When Cu32MgHg15O64 (#82) is calculated with PBEsol, the E_form is -0.52 eV atom⁻¹. When In2WO6 (P212121) is calculated with HSE06, the E_form is -1.83 eV atom⁻¹. We ran r2SCAN on URuGa5 (P4/mmm) and found that its E_form is -0.44 eV atom⁻¹. We ran r2SCAN on La8Ge5Se (#82) and found that its E_form is -1.12 eV atom⁻¹. We ran r2SCAN on BaMg2O3 (#164) and found that its E_form is -2.57 eV atom⁻¹. When delafossite silver cobalt oxide (#166) (non-spin-polarized) is calculated with r2SCAN, the E_form is -1.00 eV atom⁻¹. When Hg7Cd24RhTe32 (P-43m) is calculated with r²SCAN+rVV10, the E_form is -0.40 eV atom⁻¹. We ran r2SCAN on V15CuC8 (Cm) and found that its E_form is -0.45 eV atom⁻¹.